the ZrS(001)/La₂O₂S(01-11) interface was studied in r²SCAN+rVV10 with HSE06 band edges (remark: this method failed a lab check: a barrier's change between two metals on one substrate), where its electron barrier height equals 1.41 eV and its hole barrier height equals 2.68 eV.

Within r²SCAN with HSE06 band edges, TiSi on Si(110), with segregated Ga (remark: this method failed its lab check) is found to have an electron barrier height of 0.49 eV and a hole barrier height of 0.63 eV.

the Pd₃S(110)/Ag₂GeO₃(011) interface was studied in r²SCAN+rVV10 with HSE06 band edges (remark: this method failed a lab check: a barrier's change between two metals on one substrate), where its electron barrier height equals 0.35 eV and its hole barrier height equals 0.88 eV.

an Ag₃Sb/ZnO(000-1) Schottky contact was studied in r²SCAN with HSE06 band edges (remark: this method failed its lab check), where its electron barrier height equals 1.02 eV and its hole barrier height equals 1.48 eV.

a Pd(001)/polar orthorhombic hafnia-type ZrO₂(210) stack was studied in r²SCAN+rVV10 with HSE06 band edges, where its electron barrier height equals 2.70 eV.

P63/mmc Sr(0001) on P42/nmc HfO2(101) was studied in r²SCAN+rVV10 with HSE06 band edges (remark: this method failed a lab check: a barrier's change between two metals on one substrate), where its electron barrier height equals 0.94 eV and its hole barrier height equals 5.37 eV.

Within r²SCAN+rVV10 with HSE06 band edges, Pm-3n Nb3Pt(110) on F-43m CdSe(110) (remark: this method failed a lab check: a barrier's change between two metals on one substrate) is found to have an electron barrier height of -0.09 eV and a hole barrier height of 1.48 eV.

P63/mmc TiSe(10-10) on P43212 SiO2(001) was studied in r²SCAN+rVV10 with HSE06 band edges (remark: this method failed a lab check: a barrier's change between two metals on one substrate), where its electron barrier height equals 2.95 eV and its hole barrier height equals 4.64 eV.

Pm-3m RuAl(100) on I4/mmm Ca4As2O(001) was studied in r²SCAN+rVV10 with HSE06 band edges (remark: this method failed a lab check: a barrier's change between two metals on one substrate), where its electron barrier height equals 0.75 eV and its hole barrier height equals 1.11 eV.

Within r²SCAN with HSE06 band edges, a TaMoN/3C-SiC(100) Schottky contact (remark: this method failed its lab check) is found to have an electron barrier height of 0.82 eV and a hole barrier height of 1.40 eV.

an In(101)/MgF₂(100) stack was studied in r²SCAN+rVV10 with HSE06 band edges, where its electron barrier height equals 1.99 eV.

Within r²SCAN with HSE06 band edges, CuAl2 on 4H-SiC(000-1) (remark: this method failed its lab check) is found to have an electron barrier height of 2.31 eV and a hole barrier height of 0.83 eV.

Within r²SCAN+rVV10 with HSE06 band edges, the TaNi₃(010)/NaMgAs(001) interface (remark: this method failed a lab check: a barrier's change between two metals on one substrate) is found to have an electron barrier height of 0.46 eV and a hole barrier height of 1.29 eV.

Within r²SCAN+rVV10 with HSE06 band edges, monolayer PtTe2 on WSi2(110) (remark: this method failed a lab check: a barrier's change between two contacts, against spectra) is found to have an electron barrier height of 0.81 eV and a hole barrier height of -0.159 eV.

an Ag(001)/LiNbO₃(11−20) stack was studied in r²SCAN+rVV10 with HSE06 band edges, where its electron barrier height equals 0.67 eV.

Within r²SCAN+rVV10 with HSE06 band edges, the Pt₂Si(101)/HfGeO₄(001) interface (remark: this method failed a lab check: a barrier's change between two metals on one substrate) is found to have an electron barrier height of 2.00 eV and a hole barrier height of 4.25 eV.

Within r²SCAN with HSE06 band edges, an Au₃Zn/AlP(110) Schottky contact (remark: this method failed its lab check) is found to have an electron barrier height of 1.00 eV and a hole barrier height of 1.26 eV.

Within r²SCAN with HSE06 band edges, a ScAs/GaN(000-1) Schottky contact (remark: this method failed its lab check) is found to have an electron barrier height of -0.30 eV and a hole barrier height of 3.46 eV.

Within r²SCAN with HSE06 band edges, ReO3 on AlN(10-10) (remark: this method failed its lab check) is found to have an electron barrier height of 3.02 eV and a hole barrier height of 2.59 eV.

an YGa₆/diamond(100) Schottky contact was studied in r²SCAN with HSE06 band edges (remark: this method failed its lab check), where its electron barrier height equals 4.78 eV and its hole barrier height equals 0.51 eV.

a W₂B/Ga₂AsSb(001) Schottky contact was studied in r²SCAN with HSE06 band edges (remark: this method failed its lab check), where its electron barrier height equals 0.22 eV and its hole barrier height equals 0.19 eV.

Within r²SCAN+rVV10 with HSE06 band edges, the TiGa₃(001)/InN(11-20) interface (remark: this method failed a lab check: a barrier's change between two metals on one substrate) is found to have an electron barrier height of -0.85 eV and a hole barrier height of 1.53 eV.

Er on 6H-SiC(0001) was studied in r²SCAN with HSE06 band edges (remark: this method failed its lab check; 4f levels left out), where its electron barrier height equals 1.03 eV and its hole barrier height equals 1.88 eV. Measurements on Er on SiC (6H) find a Schottky barrier for electrons of 1.2 eV (single crystal, (0001) face, 298 K, n-type, Si-face, XPS).

Pd2Si on SiGe(110) was studied in r²SCAN with HSE06 band edges, where its electron barrier height equals 0.76 eV and its hole barrier height equals 0.27 eV.